Relaxed structures from a DFT study of these cases:
- an O vacancy with added NH near the interface of orthorhombic Hf0.5Zr0.5O2(100) on amorphous SiO2
- an O vacancy near the interface of orthorhombic Hf0.5Zr0.5O2(100) on amorphous SiO2

They can include metastable forms and reference structures, such as a clean host or a free molecule. Learned potentials proposed many of the starting structures, and made any amorphous part.

A periodic cell (HHf25NO173Si37Zr25, charge +2), relaxed in HSE06:
262
Lattice="11.3069 0 0 0.0483 11.343 0 0 0 25.8547" pbc="T T T"
O 9.678 7.963 0.018
O 11.203 10.241 0.041
O 2.861 5.995 0.141
O 6.746 1.041 0.183
O 4.949 7.649 0.228
O 9.311 1.853 0.275
O 0.331 6.752 0.316
O 7.262 8.827 0.265
O 4.894 4.1 0.417
O 2.447 10.916 0.368
Zr 2.425 1.804 0.929
Zr 9.121 4.086 0.929
Hf 1.089 4.945 0.926
Hf 3.554 9.292 1.057
Zr 4.645 5.833 1.249
Zr 11.296 8.571 1.177
Zr 6.84 10.668 1.275
Hf 10.469 0.572 1.421
Hf 5.921 2.75 1.357
Hf 8.228 7.368 1.393
O 4.252 1.576 1.786
O 10.915 3.678 1.838
O 8.797 10.716 1.761
O 6.584 6.173 1.87
O 1.855 8.432 1.892
O 7.704 3.289 2.429
O 2.029 3.372 2.44
O 5.338 10.062 2.417
O 0.936 1.057 2.457
O 3.237 5.555 2.635
O 8.892 5.576 2.582
O 4.163 7.894 2.649
O 9.918 7.895 2.552
O 11.035 10.197 2.687
O 6.49 0.988 2.76
O 0.722 6.107 2.931
O 5.317 3.981 3.021
O 7.504 8.654 2.97
O 3.024 10.705 3.013
O 9.805 1.593 3.108
Zr 4.6 0.471 3.593
Zr 0.271 2.808 3.591
Zr 7.066 5.072 3.622
Zr 2.429 7.289 3.581
Zr 9.275 9.658 3.701
Hf 5.659 8.555 3.939
Hf 7.97 1.771 4.01
Hf 3.445 4.037 3.979
Hf 10.316 6.264 3.989
Hf 1.264 10.846 3.962
O 3.526 1.95 4.47
O 10.363 4.206 4.527
O 5.861 6.501 4.473
O 1.273 8.762 4.503
O 8.139 11.068 4.561
O 0.527 1.242 5.036
O 9.595 8.055 5.041
O 5.09 10.308 5.025
O 7.33 3.517 5.061
O 2.777 5.768 5.086
O 1.693 3.509 5.211
O 8.488 5.787 5.211
O 3.968 8.034 5.244
O 10.729 10.339 5.286
O 6.223 1.25 5.358
O 4.717 4.22 5.704
O 0.201 6.497 5.707
O 6.992 8.794 5.667
O 2.502 11.057 5.688
O 9.198 1.984 5.774
Zr 2.325 1.759 6.242
Zr 4.605 6.293 6.229
Zr 0.099 8.586 6.24
Zr 9.131 4.042 6.258
Zr 6.878 10.844 6.279
Hf 8.142 7.393 6.549
Hf 10.38 0.579 6.609
Hf 5.896 2.842 6.634
Hf 1.394 5.094 6.605
Hf 3.678 9.639 6.561
O 6.446 6.214 7.119
O 1.95 8.522 7.114
O 4.154 1.747 7.193
O 10.95 3.964 7.192
O 8.679 10.824 7.255
O 0.84 1.1 7.611
O 3.166 5.629 7.633
O 9.904 7.937 7.622
O 7.659 3.403 7.733
O 5.425 10.19 7.652
O 8.798 5.649 7.827
O 4.308 7.944 7.843
O 2.008 3.363 7.882
O 11.055 10.18 7.854
O 6.526 1.128 8.017
O 0.79 6.243 8.324
O 7.543 8.527 8.313
O 3.088 10.793 8.289
O 5.307 3.944 8.408
O 9.774 1.727 8.473
Zr 2.539 7.392 8.8
Zr 4.696 0.616 8.921
Zr 0.21 2.835 8.885
Zr 6.967 5.202 8.882
Zr 9.258 9.688 8.893
Hf 10.231 6.364 9.108
Hf 1.274 10.786 9.145
Hf 5.735 8.655 9.229
Hf 7.917 1.939 9.348
Hf 3.498 3.923 9.263
O 1.292 8.742 9.642
O 5.727 6.589 9.708
O 3.551 1.937 9.927
O 10.473 4.353 9.909
O 0.558 1.162 10.14
O 2.776 5.738 10.166
O 9.62 8.062 10.161
O 8.387 11.305 10.194
O 5.26 10.44 10.263
O 7.307 3.707 10.432
O 8.456 5.918 10.39
O 10.761 10.268 10.405
O 1.657 3.409 10.526
O 3.911 8.144 10.544
O 6.198 1.435 10.63
O 7.127 9.017 10.863
O 2.608 10.861 10.914
O 0.074 6.543 10.989
O 4.645 4.281 11.055
O 9.148 2.275 11.171
Zr 4.447 6.358 11.436
Zr 0.148 8.547 11.367
Hf 10.186 0.576 11.497
Zr 9.088 4.303 11.531
Hf 1.283 5.087 11.504
Zr 2.151 1.443 11.606
Zr 6.703 10.968 11.562
Hf 8.23 7.559 11.757
Hf 5.977 3.081 12.114
O 6.381 6.389 12.138
Hf 3.425 9.522 12.239
O 1.772 8.464 12.331
O 0.737 0.133 12.463
O 10.957 4.183 12.572
O 2.595 6.064 12.725
O 9.816 8.49 12.734
N 0.311 1.446 12.807
O 3.64 1.255 12.926
O 8.847 5.92 12.998
O 5.18 10.489 13.043
O 9.334 10.954 13.007
O 6.257 1.273 13.13
O 7.546 3.906 13.221
O 4.581 7.683 13.195
O 1.961 3.64 13.377
O 7.236 8.383 13.392
Si 6.115 7.274 13.541
O 4.702 3.643 13.587
Si 4.879 0.616 13.77
H 0.264 1.467 13.813
Si 9.841 9.671 13.892
Si 0.439 4.048 13.98
O 2.755 10.075 14.064
Si 7.892 5.25 14.164
Si 2.174 6.284 14.335
O 0.095 9.565 14.333
Si 3.341 3.795 14.39
O 0.686 5.572 14.453
O 6.577 6.127 14.617
O 11.103 2.979 14.927
Si 1.624 9.305 14.9
O 2.027 7.722 14.957
O 3.206 5.274 15.064
O 8.888 9.543 15.168
O 4.777 0.845 15.376
O 2.958 2.659 15.474
O 8.786 5.093 15.495
O 0.253 0.549 15.936
Si 11.029 2.027 16.241
Si 4.143 2.003 16.367
O 9.596 7.442 16.511
O 1.545 9.736 16.467
O 9.47 1.885 16.579
O 5.126 3.287 16.573
Si 9.106 8.983 16.672
Si 9.412 5.867 16.806
Si 0.393 10.692 17.061
O 10.782 5.104 17.197
O 10.3 9.89 17.291
O 0.562 2.773 17.383
O 7.504 3.248 17.47
O 7.709 9.097 17.501
O 3.658 1.526 17.838
Si 8.699 2.308 17.934
Si 6.023 3.704 17.855
O 8.547 5.706 18.128
Si 11.089 3.899 18.249
O 6.032 5.27 18.279
O 0.693 0.096 18.451
O 8.151 0.984 18.647
O 9.752 3.169 18.823
Si 7.02 8.943 18.983
O 5.531 2.796 19.087
Si 7.306 5.895 19.113
O 5.402 9.047 19.205
Si 4.209 1.908 19.342
O 0.729 4.349 19.428
O 7.316 7.449 19.488
O 1.299 6.921 19.705
O 0.569 9.398 19.923
O 7.694 10.066 19.92
Si 0.283 10.968 19.937
Si 8.434 0.122 19.983
O 4.627 0.562 20.101
O 10.036 11.201 20.147
O 3.267 2.724 20.392
Si 1.208 5.482 20.433
O 7.485 5.067 20.479
O 3.042 8.773 20.476
Si 1.506 8.281 20.558
Si 4.644 8.814 20.64
O 2.675 5.168 20.988
O 0.991 0.408 21.112
O 7.991 1.012 21.226
O 5.101 4.351 21.275
O 5.146 7.466 21.381
Si 3.576 3.936 21.459
Si 4.664 0.198 21.685
O 0.191 5.565 21.687
O 5.059 9.977 21.689
Si 6.598 4.637 21.759
O 0.938 8.035 22.062
O 3.251 0.447 22.369
Si 7.23 1.698 22.433
O 7.24 3.3 22.367
Si 1.674 0.638 22.543
O 5.734 1.101 22.487
Si 0.41 6.696 22.825
O 6.507 5.815 22.866
Si 5.457 7.046 22.909
O 3.342 3.665 23.043
O 1.364 2.108 23.152
O 4.098 6.686 23.689
O 10.365 6.773 23.694
O 6.16 8.255 23.749
O 1.227 10.904 23.663
O 8.058 1.351 23.788
O 1.598 6.316 23.832
Si 2.481 2.824 24.121
Si 2.822 6.963 24.666
O 3.292 1.717 24.961
O 2.665 8.484 25.19
Si 1.143 11.079 25.248
Si 7.93 1.871 25.281
Si 10.181 6.421 25.273
Si 5.883 8.681 25.257
O 1.857 3.553 25.488
O 10.679 4.774 25.522
O 7.446 3.372 25.652
O 5.218 10.101 25.665
O 0.59 1.196 25.788
O 8.642 5.869 25.832

A periodic cell (HHf25NO173Si37Zr25), relaxed in HSE06:
262
Lattice="11.3069 0 0 0.0483 11.343 0 0 0 25.8547" pbc="T T T"
O 9.691 7.982 0.032
O 11.207 10.248 0.056
O 6.747 1.06 0.178
O 2.885 6 0.165
O 4.958 7.644 0.243
O 9.315 1.88 0.281
O 0.349 6.779 0.329
O 7.27 8.843 0.265
O 4.905 4.133 0.411
O 2.454 10.923 0.383
Zr 2.414 1.828 0.963
Zr 9.118 4.119 0.956
Hf 1.098 4.971 0.962
Hf 3.562 9.3 1.078
Zr 11.297 8.59 1.213
Zr 4.65 5.837 1.305
Zr 6.838 10.687 1.288
Hf 10.463 0.597 1.441
Hf 5.915 2.778 1.367
Hf 8.229 7.393 1.413
O 4.244 1.612 1.789
O 10.912 3.705 1.846
O 8.794 10.743 1.755
O 6.591 6.201 1.879
O 1.862 8.455 1.897
O 7.69 3.322 2.433
O 2.017 3.401 2.447
O 5.324 10.085 2.413
O 0.932 1.086 2.463
O 8.889 5.606 2.591
O 9.909 7.925 2.572
O 6.476 1.02 2.749
O 3.204 5.581 2.66
O 4.156 7.914 2.669
O 11.029 10.227 2.696
O 0.708 6.145 2.939
O 5.296 4.043 3.004
O 7.49 8.689 2.966
O 3.018 10.739 3.028
O 9.794 1.626 3.105
Zr 4.596 0.506 3.62
Zr 0.258 2.844 3.62
Zr 2.423 7.322 3.623
Zr 7.061 5.113 3.656
Zr 9.27 9.69 3.731
Hf 7.953 1.809 4.024
Hf 3.431 4.074 4.02
Hf 10.308 6.295 4.022
Hf 5.653 8.587 3.969
Hf 1.26 10.877 3.987
O 3.514 1.988 4.466
O 10.351 4.241 4.524
O 5.841 6.533 4.479
O 1.263 8.794 4.508
O 8.11 11.102 4.531
O 0.517 1.279 5.031
O 5.072 10.341 5.03
O 7.306 3.556 5.059
O 2.762 5.812 5.12
O 9.579 8.091 5.06
O 1.688 3.546 5.231
O 8.481 5.821 5.222
O 6.203 1.289 5.34
O 3.959 8.074 5.269
O 10.725 10.373 5.274
O 4.696 4.262 5.71
O 0.197 6.532 5.713
O 6.978 8.823 5.666
O 2.485 11.09 5.711
O 9.182 2.024 5.752
Zr 2.313 1.796 6.285
Zr 9.113 4.077 6.299
Zr 4.581 6.339 6.285
Zr 0.082 8.627 6.273
Zr 6.86 10.884 6.288
Hf 10.37 0.63 6.613
Hf 8.126 7.425 6.591
Hf 3.652 9.676 6.614
Hf 5.863 2.876 6.661
Hf 1.369 5.132 6.655
O 6.431 6.244 7.113
O 1.927 8.564 7.133
O 4.139 1.75 7.182
O 10.948 3.987 7.17
O 8.683 10.841 7.175
O 0.831 1.136 7.6
O 9.898 7.957 7.64
O 5.408 10.236 7.648
O 7.631 3.435 7.718
O 3.15 5.662 7.688
O 8.777 5.69 7.838
O 11.041 10.22 7.827
O 1.99 3.398 7.931
O 4.273 7.983 7.87
O 6.522 1.164 7.979
O 0.763 6.276 8.335
O 7.526 8.578 8.317
O 9.776 1.759 8.416
O 5.254 3.971 8.411
O 3.069 10.827 8.366
Zr 0.183 2.883 8.946
Zr 6.948 5.218 8.909
Zr 2.503 7.434 8.878
Zr 9.229 9.74 8.881
Zr 4.745 0.639 8.956
Hf 10.216 6.415 9.175
Hf 1.222 10.833 9.155
Hf 7.935 1.925 9.349
Hf 3.433 4.04 9.339
Hf 5.71 8.708 9.282
O 5.717 6.616 9.683
O 1.225 8.779 9.656
O 10.321 4.353 9.819
O 3.55 1.98 9.961
O 8.294 11.275 9.96
O 0.632 1.23 10.118
O 9.604 8.155 10.225
O 5.17 10.469 10.239
O 2.741 5.829 10.25
O 7.315 3.707 10.413
O 8.424 5.967 10.395
O 10.723 10.377 10.36
O 3.899 8.202 10.543
O 6.201 1.458 10.633
O 1.62 3.546 10.618
O 7.021 8.96 10.938
O 4.669 4.309 11.043
O 11.323 6.546 11.002
O 9.174 2.211 11.132
O 2.3 10.868 11.113
Zr 4.468 6.406 11.438
Zr 0.121 8.654 11.437
Zr 2.191 1.573 11.505
Zr 9.06 4.274 11.491
Hf 9.973 0.413 11.662
Zr 6.733 10.97 11.679
Hf 8.229 7.553 11.818
Hf 1.249 5.265 11.852
Hf 5.92 3.061 12.114
O 6.391 6.374 12.153
O 1.814 8.251 12.279
Hf 3.353 9.501 12.292
O 10.892 3.962 12.495
O 8.445 11.116 12.588
N 0.3 1.372 12.771
O 3.011 5.85 12.823
O 9.888 8.143 12.877
O 10.94 10.28 12.931
O 3.47 1.058 12.97
O 8.79 5.8 12.979
O 6.084 1.283 13.138
O 5.139 10.423 13.077
O 7.471 3.813 13.237
O 4.632 7.756 13.17
O 1.92 3.358 13.265
H 0.552 0.669 13.466
Si 0.313 2.905 13.465
O 7.296 8.291 13.514
O 4.564 3.466 13.583
Si 6.117 7.244 13.563
Si 4.781 0.538 13.779
O 0.808 5.871 13.767
Si 10.309 9.238 14.013
Si 7.83 5.164 14.144
O 2.664 9.901 14.143
Si 2.281 6.16 14.313
Si 3.188 3.564 14.378
O 6.504 6.033 14.61
O 0.288 8.723 14.826
O 11.132 2.835 14.961
O 9.181 9.577 15.119
O 2.923 4.942 15.17
O 2.533 7.485 15.178
Si 1.858 8.961 15.161
O 4.741 0.694 15.406
O 2.868 2.404 15.469
O 8.712 5.014 15.487
O 0.359 0.364 15.978
Si 11.086 1.848 16.236
Si 4.094 1.857 16.365
O 5.06 3.164 16.542
O 9.533 7.369 16.486
O 9.524 1.658 16.596
Si 9.211 8.956 16.63
Si 9.407 5.782 16.744
O 1.773 9.602 16.667
O 10.794 5.025 17.1
Si 0.54 10.54 17.131
O 7.485 3.086 17.349
O 0.553 2.651 17.399
O 7.79 9.157 17.433
O 10.443 9.732 17.363
Si 6.023 3.591 17.766
O 3.655 1.422 17.869
Si 8.7 2.193 17.874
O 8.6 5.579 18.11
Si 11.071 3.833 18.175
O 6.07 5.165 18.167
O 0.797 0.006 18.501
O 8.113 0.935 18.678
O 9.717 3.116 18.742
Si 7.076 8.925 18.9
Si 7.314 5.82 19.015
O 5.54 2.751 19.055
O 5.464 9.069 19.191
Si 4.227 1.859 19.342
O 7.304 7.391 19.303
O 0.646 4.344 19.393
O 1.294 6.903 19.71
O 7.791 9.967 19.907
Si 8.457 0.064 19.989
O 0.574 9.372 20.044
Si 0.321 10.946 19.976
O 4.67 0.538 20.132
O 10.074 11.228 20.124
O 3.28 2.672 20.391
O 7.45 5.072 20.431
Si 1.167 5.449 20.408
O 3.092 8.73 20.431
Si 1.556 8.243 20.581
Si 4.697 8.803 20.618
O 2.635 5.103 20.946
O 1 0.417 21.147
O 5.076 4.346 21.243
O 7.986 0.894 21.266
Si 3.56 3.901 21.445
O 5.204 7.459 21.368
Si 4.68 0.175 21.713
Si 6.581 4.619 21.711
O 0.189 5.548 21.695
O 5.073 9.954 21.698
O 1.055 7.972 22.102
O 7.236 3.264 22.272
O 3.263 0.423 22.387
Si 7.24 1.669 22.432
O 5.743 1.076 22.527
Si 1.689 0.638 22.576
O 6.505 5.776 22.843
Si 0.455 6.654 22.851
Si 5.475 7.028 22.907
O 3.345 3.654 23.036
O 1.377 2.112 23.168
O 4.103 6.683 23.669
O 10.406 6.787 23.708
O 1.234 10.906 23.688
O 8.076 1.394 23.793
O 6.18 8.223 23.765
O 1.625 6.248 23.867
Si 2.488 2.836 24.145
Si 2.844 6.951 24.683
O 3.295 1.729 24.98
O 2.686 8.476 25.184
Si 7.934 1.899 25.295
Si 10.198 6.444 25.293
Si 5.888 8.674 25.27
Si 1.146 11.087 25.275
O 1.861 3.571 25.502
O 10.688 4.801 25.542
O 7.449 3.399 25.656
O 5.22 10.098 25.656
O 0.591 1.208 25.796
O 8.65 5.894 25.837

A periodic cell (HHf25NO173Si37Zr25, charge -1, net moment 1 μB), relaxed in HSE06:
262
Lattice="11.3069 0 0 0.0483 11.343 0 0 0 25.8547" pbc="T T T"
O 9.694 7.996 0.044
O 11.212 10.255 0.061
O 6.752 1.071 0.175
O 2.891 6.012 0.166
O 4.962 7.653 0.249
O 9.321 1.891 0.28
O 0.357 6.798 0.332
O 7.274 8.858 0.269
O 4.912 4.151 0.404
O 2.456 10.937 0.389
Zr 2.41 1.841 0.976
Zr 9.12 4.136 0.966
Hf 1.103 4.991 0.983
Hf 3.567 9.323 1.104
Zr 11.3 8.603 1.231
Zr 4.653 5.847 1.318
Zr 6.841 10.703 1.299
Hf 5.914 2.794 1.368
Hf 8.229 7.408 1.424
Hf 10.462 0.61 1.451
O 4.245 1.627 1.785
O 10.913 3.719 1.848
O 8.795 10.758 1.753
O 6.595 6.215 1.88
O 1.867 8.467 1.898
O 7.689 3.335 2.431
O 2.014 3.415 2.442
O 5.323 10.096 2.417
O 0.934 1.099 2.467
O 8.889 5.62 2.593
O 9.908 7.938 2.582
O 6.473 1.034 2.745
O 3.19 5.593 2.655
O 4.156 7.924 2.677
O 11.028 10.243 2.701
O 0.703 6.159 2.937
O 5.291 4.066 2.992
O 7.49 8.706 2.966
O 3.019 10.748 3.023
O 9.793 1.64 3.104
Zr 4.598 0.52 3.632
Zr 0.255 2.858 3.632
Zr 2.425 7.336 3.64
Zr 7.062 5.128 3.667
Zr 9.272 9.703 3.749
Hf 7.951 1.821 4.032
Hf 3.428 4.089 4.024
Hf 10.306 6.309 4.037
Hf 5.655 8.6 3.983
Hf 1.261 10.89 3.999
O 3.508 2.003 4.45
O 10.345 4.253 4.521
O 5.842 6.546 4.475
O 1.259 8.807 4.505
O 8.103 11.113 4.525
O 0.514 1.294 5.037
O 5.067 10.355 5.032
O 7.301 3.568 5.056
O 2.76 5.825 5.118
O 9.574 8.106 5.068
O 1.683 3.562 5.218
O 8.481 5.832 5.226
O 6.202 1.302 5.328
O 3.959 8.084 5.272
O 10.728 10.388 5.279
O 9.179 2.032 5.749
O 4.692 4.275 5.701
O 0.196 6.547 5.712
O 6.975 8.835 5.667
O 2.482 11.101 5.708
Zr 2.309 1.816 6.296
Zr 9.109 4.085 6.314
Zr 4.573 6.351 6.301
Zr 0.081 8.645 6.292
Zr 6.853 10.902 6.302
Hf 10.37 0.644 6.637
Hf 8.12 7.438 6.606
Hf 3.645 9.689 6.628
Hf 5.854 2.886 6.668
Hf 1.367 5.143 6.665
O 4.143 1.744 7.144
O 6.424 6.256 7.112
O 1.928 8.556 7.122
O 10.942 3.999 7.163
O 8.683 10.841 7.164
O 0.836 1.155 7.615
O 9.899 7.963 7.642
O 5.409 10.239 7.648
O 7.625 3.446 7.714
O 3.141 5.686 7.685
O 8.764 5.704 7.841
O 11.044 10.236 7.836
O 1.997 3.414 7.898
O 4.271 7.994 7.876
O 6.512 1.179 7.968
O 0.757 6.271 8.341
O 7.523 8.582 8.321
O 9.761 1.766 8.406
O 5.242 3.988 8.399
O 3.058 10.822 8.357
Zr 6.933 5.223 8.92
Zr 2.504 7.437 8.889
Zr 9.228 9.749 8.891
Zr 4.723 0.654 8.966
Zr 0.198 2.892 8.96
Hf 10.209 6.417 9.183
Hf 1.228 10.853 9.204
Hf 7.929 1.924 9.347
Hf 5.706 8.722 9.295
Hf 3.42 4.019 9.372
O 1.195 8.762 9.633
O 5.718 6.63 9.689
O 10.278 4.35 9.801
O 3.522 1.99 9.863
O 8.251 11.268 9.924
O 0.57 1.247 10.147
O 9.6 8.157 10.227
O 5.165 10.48 10.248
O 2.751 5.852 10.268
O 7.308 3.709 10.409
O 8.415 5.973 10.4
O 10.706 10.376 10.366
O 1.561 3.619 10.544
O 6.186 1.468 10.637
O 3.906 8.218 10.552
O 4.686 4.329 11.044
O 11.314 6.542 11.005
O 7.016 8.958 10.95
O 9.157 2.206 11.131
O 2.256 10.778 11.09
Zr 0.14 8.659 11.435
Zr 9.056 4.267 11.484
Zr 4.466 6.426 11.454
Zr 2.172 1.611 11.573
Hf 10.021 0.437 11.672
Zr 6.738 10.976 11.68
Hf 1.256 5.276 11.849
Hf 8.23 7.553 11.822
Hf 5.9 3.055 12.114
O 6.398 6.373 12.16
O 1.827 8.222 12.28
Hf 3.33 9.541 12.293
O 10.896 3.964 12.489
O 8.466 11.115 12.558
O 3.019 5.837 12.841
N 0.239 1.373 12.863
O 9.896 8.133 12.877
O 10.962 10.264 12.932
O 3.444 0.947 13.027
O 8.794 5.79 12.98
O 6.073 1.268 13.14
O 5.171 10.386 13.097
O 7.466 3.802 13.243
O 4.637 7.734 13.2
O 1.927 3.365 13.273
Si 0.315 2.924 13.48
O 7.311 8.274 13.534
H 0.489 0.667 13.552
O 4.568 3.449 13.602
Si 6.124 7.233 13.574
Si 4.787 0.499 13.795
O 0.809 5.865 13.781
Si 10.313 9.23 14.007
Si 7.834 5.153 14.14
O 2.651 9.88 14.166
Si 2.283 6.151 14.325
Si 3.189 3.56 14.384
O 6.512 6.019 14.62
O 0.273 8.713 14.85
O 11.179 2.914 15
O 9.18 9.584 15.109
O 2.927 4.935 15.188
O 2.517 7.468 15.213
Si 1.846 8.946 15.179
O 4.767 0.679 15.429
O 2.877 2.397 15.481
O 8.722 5.015 15.488
O 0.368 0.397 15.987
Si 11.113 1.891 16.241
Si 4.107 1.848 16.365
O 9.527 7.382 16.498
O 9.546 1.702 16.594
O 5.072 3.157 16.552
Si 9.206 8.97 16.619
Si 9.407 5.791 16.742
O 1.753 9.607 16.683
O 10.797 5.046 17.121
Si 0.528 10.562 17.129
O 0.569 2.67 17.431
O 7.494 3.093 17.369
O 7.782 9.172 17.425
O 10.425 9.762 17.362
Si 6.027 3.592 17.774
O 3.664 1.425 17.878
Si 8.72 2.21 17.879
O 8.595 5.586 18.107
Si 11.078 3.853 18.191
O 6.065 5.168 18.174
O 0.774 0.029 18.505
O 8.153 0.935 18.674
O 9.725 3.134 18.761
Si 7.077 8.938 18.893
Si 7.311 5.83 19.011
O 5.547 2.756 19.069
O 5.467 9.088 19.198
Si 4.23 1.867 19.347
O 7.297 7.402 19.293
O 0.647 4.367 19.413
O 1.314 6.921 19.724
O 7.799 9.974 19.902
Si 8.466 0.071 19.995
O 0.591 9.388 20.037
Si 0.324 10.96 19.985
O 4.67 0.548 20.143
O 10.078 11.225 20.176
O 3.285 2.684 20.399
O 7.451 5.093 20.434
Si 1.177 5.469 20.424
O 3.104 8.752 20.454
Si 1.567 8.264 20.592
Si 4.71 8.823 20.631
O 2.642 5.115 20.959
O 1.017 0.429 21.15
O 7.968 0.907 21.258
O 5.081 4.357 21.252
O 5.218 7.477 21.376
Si 3.566 3.911 21.457
Si 4.685 0.191 21.726
Si 6.586 4.636 21.715
O 0.195 5.574 21.706
O 5.092 9.972 21.71
O 1.05 8.001 22.108
O 7.247 3.281 22.269
O 3.267 0.427 22.4
Si 7.242 1.686 22.435
O 5.742 1.102 22.536
Si 1.694 0.651 22.586
O 6.512 5.791 22.848
Si 0.46 6.681 22.864
Si 5.482 7.043 22.918
O 3.351 3.664 23.045
O 1.382 2.128 23.169
O 4.109 6.696 23.67
O 10.41 6.809 23.718
O 1.232 10.921 23.695
O 8.083 1.409 23.792
O 6.184 8.238 23.774
O 1.636 6.276 23.868
Si 2.488 2.85 24.157
Si 2.854 6.972 24.694
O 3.292 1.738 24.984
O 2.699 8.497 25.187
Si 7.939 1.912 25.298
Si 10.203 6.461 25.306
Si 5.889 8.687 25.283
Si 1.148 11.098 25.285
O 1.861 3.587 25.508
O 10.693 4.82 25.551
O 7.454 3.413 25.653
O 5.221 10.112 25.663
O 0.591 1.22 25.798
O 8.653 5.91 25.84
